According to LDA on r2SCAN+rVV10 geometries, a free-standing Hf₀.₅Zr₀.₅O₂ slab (parent phase: monoclinic P21/c, orientation: (1̄11), cation layers: 6) (Hf and Zr in alternate planes, with 2 H2O taken up on each face, doped with 1 Si for Hf per 44 Å² cell, dopants in the second cation layer at the face with the higher vacuum level before doping) (remark: not checked against measurements) has a solution energy (taking up α-cristobalite and giving off monoclinic HfO2) of 1.455 eV per Si.